At the rigid-ion Morse (force field) level, the (010) surface of Li2ZnGeO4 (Pmn21) (11.0 Å film) shows a surface energy σ of 0.61 J/m2. At the r2SCAN+D3(BJ) level, a (100) slab of NaCuZrTe$_3$ (Pnma) (7.4 Å slab) shows a surface energy σ of 0.32 J/m2.